crystal  symmetry  system  theory  result
Sr2TiNbO6  P4/mmm  +1.5% shear strain between [110] and [001]  MACE-MPA-0 (machine-learned potential)  energy difference ΔE with respect to the unstrained lattice 0.696 meV per atom; shearing stress (τ) 1.144 GPa
titanium dioxide(B)  C2/m  under biaxial strain of +1.6% in the (001) plane, other dimensions fixed  GFN1-xTB (tight binding)  energy difference ΔE with respect to the unstrained lattice 5.540 meV per atom; average in-plane stress (tensile positive) 5.003 GPa
Ba<sub>2</sub>RuNbO<sub>6</sub>  P4/mmm  (110) biaxial strain, ε = +1.6%  MACE-MPA-0 (machine-learned potential)  energy difference ΔE with respect to the unstrained lattice 5.271 meV per atom; average in-plane stress (tensile positive) 3.731 GPa
YAl<sub>3</sub>O<sub>6</sub>  C2/m  (001) biaxial strain, ε = -1.5%  DFT (PBE)  energy difference ΔE with respect to the unstrained lattice 5.799 meV per atom; average in-plane stress (tensile positive) -5.112 GPa
MnFeNi<sub>2</sub>  Pmmm  (100) biaxial strain, ε = -2%  MEAM (force field)  energy difference ΔE with respect to the unstrained lattice 8.856 meV per atom; average in-plane stress (tensile positive) -6.175 GPa
NaLiNb<sub>2</sub>O<sub>6</sub>  R3  (11-20) biaxial strain, ε = +1.6%  DFT (PBE)  energy difference ΔE with respect to the unstrained lattice 2.904 meV per atom; average in-plane stress (tensile positive) 2.444 GPa
trigonal tellurium  P3<sub>1</sub>21  (11-20) biaxial strain, ε = -1.5%  DFT-LDA  energy difference ΔE with respect to the unstrained lattice 4.177 meV per atom; average in-plane stress (tensile positive) -1.447 GPa
PbFCl-type calcium hydride bromide  -  (001) biaxial strain, ε = +1%  PBE+D3(BJ)  energy difference ΔE with respect to the unstrained lattice 0.718 meV per atom; average in-plane stress (tensile positive) 0.590 GPa
NiAs-type TiAs  P63/mmc  +1.6% biaxial strain in the (0001) plane, other dimensions held  PET-MAD-S 1.6 (machine-learned potential)  energy difference ΔE with respect to the unstrained lattice 6.625 meV per atom; average in-plane stress (tensile positive) 3.643 GPa
In<sub>5</sub>Sb<sub>4</sub>Bi  Imm2  (001) biaxial strain, ε = +1.5%  PET-OMat-S (machine-learned potential)  energy difference ΔE with respect to the unstrained lattice 1.904 meV per atom; average in-plane stress (tensile positive) 0.579 GPa
MgSiO3  C2/m  +1.5% biaxial strain in the (100) plane  MACE-MPA-0 (machine-learned potential)  energy difference ΔE with respect to the unstrained lattice 4.506 meV per atom; average in-plane stress (tensile positive) 4.552 GPa
TeSe5  P1  -3% uniaxial strain along [001]  DFT (PBEsol)  energy difference ΔE with respect to the unstrained lattice 4.307 meV per atom; uniaxial stress (tension positive) -1.663 GPa
Al<sub>3</sub>NPAs  P3m1  under biaxial strain of -2.4% in the (0001) plane, other dimensions fixed  DFT (PBEsol)  energy difference ΔE with respect to the unstrained lattice 13.06 meV per atom; average in-plane stress (tensile positive) -5.161 GPa
TaNbCo6  P4/mmm  +1.2% biaxial strain in the (100) plane  SevenNet-0 (machine-learned potential)  energy difference ΔE with respect to the unstrained lattice 1.892 meV per atom; average in-plane stress (tensile positive) 1.997 GPa
wurtzite CuI  P63mc  +1.6% uniaxial strain along [0001], other dimensions held  WC  energy difference ΔE with respect to the unstrained lattice 1.700 meV per atom; uniaxial stress (tension positive) 1.312 GPa
Mg<sub>2</sub>Sc<sub>2</sub>AlGaO<sub>8</sub>  Pm  uniaxial [100] strain of +0.8%  DFT-LDA  energy difference ΔE with respect to the unstrained lattice 0.374 meV per atom; uniaxial stress (tension positive) 1.553 GPa
Sn<sub>2</sub>GePb<sub>5</sub>  Pmm2  under biaxial strain of +3% in the (001) plane, other dimensions fixed  MACE-MPA-0 (machine-learned potential)  energy difference ΔE with respect to the unstrained lattice 11.66 meV per atom; average in-plane stress (tensile positive) 1.529 GPa
Bi2RuFeO6  R3  -1.5% biaxial strain in the (0001) plane  SevenNet-l3i5 (machine-learned potential)  energy difference ΔE with respect to the unstrained lattice 3.482 meV per atom; average in-plane stress (tensile positive) -2.865 GPa
Sr<sub>2</sub>ZrTiO<sub>6</sub>  I4/m  uniaxial [001] strain of +1%  DFT (PBEsol)  energy difference ΔE with respect to the unstrained lattice 1.101 meV per atom; uniaxial stress (tension positive) 2.758 GPa
Hf3ZrO8  C2/m  -1% biaxial strain in the (001) plane  PET-OMAD-S+D3(BJ) (machine-learned potential)  energy difference ΔE with respect to the unstrained lattice 1.871 meV per atom; average in-plane stress (tensile positive) -2.706 GPa
ordered In<sub>1.5</sub>Ga<sub>0.5</sub>O<sub>3</sub>  R3  (0001) biaxial strain, ε = -3%  PET-OMAD-S (machine-learned potential)  energy difference ΔE with respect to the unstrained lattice 21.81 meV per atom; average in-plane stress (tensile positive) -10.04 GPa
TaMoS<sub>4</sub>  C2/m  uniaxial [010] strain of +3%  PBE+D3(BJ)  energy difference ΔE with respect to the unstrained lattice 8.847 meV per atom; uniaxial stress (tension positive) 5.279 GPa
wurtzite InN  P63mc  -2.25% biaxial strain in the (11-20) plane  MACE-MPA-0 (machine-learned potential)  energy difference ΔE with respect to the unstrained lattice 9.555 meV per atom; average in-plane stress (tensile positive) -4.164 GPa
aluminum niobate  Cmmm  uniaxial [001] strain of +3%  SevenNet-l3i5 (machine-learned potential)  energy difference ΔE with respect to the unstrained lattice 8.948 meV per atom; uniaxial stress (tension positive) 8.925 GPa
zinc selenide  R3m  under biaxial strain of +1.5% in the (0001) plane, other dimensions fixed  MACE-MPA-0 (machine-learned potential)  energy difference ΔE with respect to the unstrained lattice 4.516 meV per atom; average in-plane stress (tensile positive) 1.956 GPa
beta-quartz silica  -  (10-10) biaxial strain, ε = -3%  DFT (PBE)  energy difference ΔE with respect to the unstrained lattice 15.98 meV per atom; average in-plane stress (tensile positive) -6.150 GPa
antifluorite magnesium plumbide  -  (001) biaxial strain, ε = -0.75%  EAM (force field)  energy difference ΔE with respect to the unstrained lattice -0.125 meV per atom; average in-plane stress (tensile positive) 0.093 GPa
NbMoO<sub>5</sub>  Amm2  uniaxial [001] strain of -1.5%  SevenNet-0 (machine-learned potential)  energy difference ΔE with respect to the unstrained lattice 1.933 meV per atom; uniaxial stress (tension positive) -2.913 GPa
Sc5AlN6  C2/m  +3% biaxial strain in the (001) plane  DFT (PBE)  energy difference ΔE with respect to the unstrained lattice 27.09 meV per atom; average in-plane stress (tensile positive) 12.82 GPa
ordered Ge<sub>0.0625</sub>Si<sub>0.9375</sub>  Amm2  (010) biaxial strain, ε = -0.8%  Tersoff (force field)  energy difference ΔE with respect to the unstrained lattice 1.519 meV per atom; average in-plane stress (tensile positive) -1.568 GPa
Ta<sub>3</sub>Mo  P4/mmm  (001) biaxial strain, ε = -0.75%  EAM (force field)  energy difference ΔE with respect to the unstrained lattice 1.474 meV per atom; average in-plane stress (tensile positive) -1.819 GPa
ordered Sc<sub>0.8</sub>In<sub>0.2</sub>N  Immm  (001) biaxial strain, ε = -1.5%  DFT (PBEsol)  energy difference ΔE with respect to the unstrained lattice 7.786 meV per atom; average in-plane stress (tensile positive) -7.143 GPa